the aqueous cleavage of the Ti-O bond of Ti(OH)3-OSi(OH)3 (a cluster model of a silicate of Ti) by H2O2 (keeping its O-O bond), 3 further explicit waters, etchant at 1 mol/L, a path on which the metal first binds the new group
functional: PBE0-D3(BJ)/SMD//B3LYP-D4
remark: this method missed its lab check; a lower path may exist; the metal has fewer neighbors than in many solids, so may react far more easily than its film; the metal may hold too few waters; ωB97M-V's barriers on metals are below measured ones; forms with a further bridge, which can be much lower, were left out
free energy of activation ΔG_act (25 °C, max. rise from reactants or any prior minimum): 47.0 kJ mol⁻¹
log10(k_Eyring/s⁻¹) per bond at 25 °C with 1 mol/L etchant: 4.6

F⁻-mediated splitting of Sn(OH)3-OSn(OH)3 (SnO2 model cluster) at its Sn–O bond under aqueous conditions, 4 added explicit waters, c(etchant) = 1 mol/L, via initial addition of the new group to the metal
functional: r2SCAN-D4/SMD//B3LYP-D4
remark: this method missed its lab check; the metal has fewer neighbors than in many solids, so may react far more easily than its film; the metal may hold too few waters; ωB97M-V's barriers on metals are below measured ones; forms with a further bridge, which can be much lower, were left out
free energy of activation ΔG_act (25 °C, max. rise from reactants or any prior minimum): 50.4 kJ mol⁻¹
log10(k_Eyring/s⁻¹) per bond at 25 °C with 1 mol/L etchant: 4.0

aqueous cleavage of the Sn-O bond of Sn(CH3)(OH)2-OSn(OH)2CH3 (a cluster model of a tin-oxo resist) by HF2⁻ with NH4⁺, reactants plus 3 explicit H2O, preformed etchant complex conc. 1 M, incoming group attaches to the metal first
functional: ωB97M-V/C-PCM//B3LYP-D4
remark: this method missed its lab check; the metal has fewer neighbors than in many solids, so may react far more easily than its film; the metal may hold too few waters; ωB97M-V's barriers on metals are below measured ones; forms with a further bridge, which can be much lower, were left out
free energy of activation ΔG_act (25 °C, max. rise from reactants or any prior minimum): 44.5 kJ mol⁻¹
log10 of the reaction rate per bond in 1/s from the Eyring equation at 25 °C with the preassociated etchant complex at 1 M: 5.0

aqueous cleavage of the Hf-O bond of Hf(OH)3-OAl(OH)2(H2O) (a cluster model of doped or mixed HfO2) by water, 3 extra explicit H2O, pure water, hydrolysis reaction
functional: ωB97M-V/SMD//B3LYP-D4
remark: this method missed its lab check; the metal has fewer neighbors than in many solids, so may react far more easily than its film; the metal may hold too few waters; ωB97M-V's barriers on metals are below measured ones; forms with a further bridge, which can be much lower, were left out
free energy of activation ΔG_act (25 °C, max. rise from reactants or any prior minimum): 64.4 kJ mol⁻¹
common logarithm of the transition-state theory (TST) rate per bond per second in pure water at 25 °C: 1.5

aqueous In-As scission with H3PO4 as the etching species (InCl2(H2O)-AsH2 cluster for InAs), 3 added explicit waters, c(etchant) = 1 mol/L, via initial addition of the new group to the metal
functional: r2SCAN-D4/SMD//B3LYP-D4
remark: this method missed its lab check; the metal has fewer neighbors than in many solids, so may react far more easily than its film; the metal may hold too few waters; ωB97M-V's barriers on metals are below measured ones
free energy of activation ΔG_act (25 °C, max. rise from reactants or any prior minimum): 56.1 kJ mol⁻¹
log10(k_Eyring/s⁻¹) per bond at 25 °C with 1 mol/L etchant: 3.0

NH3-assisted hydrolysis of the Si–Ge bond in the SiGe cluster model Si(GeH3)(OH)2-GeH3 in aqueous solution, 3 extra explicit H2O, [etchant] = 1 M, associative alternative to the lowest pathway found
functional: ωB97M-V/SMD//B3LYP-D4
remark: this method missed its lab check; ωB97M-V's barriers for Ge and SiGe are far above those from measured etch rates
free energy of activation ΔG_act (25 °C, max. rise from reactants or any prior minimum): 61.5 kJ mol⁻¹

the aqueous cleavage of the Si-O bond of Si(CH3)(OH)2-OSiH3 (a cluster model of a low-k organosilicate) by two HF, 3 further explicit waters, etchant at 1 mol/L, its parts already together, associative path
functional: r2SCAN-D4/SMD//B3LYP-D4
remark: this method missed its lab check
free energy of activation ΔG_act (25 °C, max. rise from reactants or any prior minimum): 66.6 kJ mol⁻¹
log10 of the reaction rate per bond in 1/s from the Eyring equation at 25 °C with the preassociated etchant complex at 1 M: 1.1

aqueous In-N scission with H3PO4 as the etching species (In(OH)2(H2O)-NHIn(OH)2(H2O) cluster for InN), 3 added explicit waters, c(etchant) = 1 mol/L, via initial addition of the new group to the metal
functional: ωB97M-V/SMD//B3LYP-D4
remark: this method missed its lab check; the metal has fewer neighbors than in many solids, so may react far more easily than its film; the metal may hold too few waters; ωB97M-V's barriers on metals are below measured ones; forms with a further bridge, which can be much lower, were left out
free energy of activation ΔG_act (25 °C, max. rise from reactants or any prior minimum): 82.1 kJ mol⁻¹
log10(k_Eyring/s⁻¹) per bond at 25 °C with 1 mol/L etchant: -1.6